Formula  Space group  Functional  ΔH$_f$ [eV/atom]
CuPtScMg  No. 216  r²SCAN+rVV10  -0.71
In$_5$ScN$_6$  No. 115  PET-OMat-S (machine-learned potential)  -0.24
Ga$_2$NbZr$_3$N$_2$  No. 156  BEEF-vdW  -1.00
VW3  Fm-3m  PBEsol  -0.09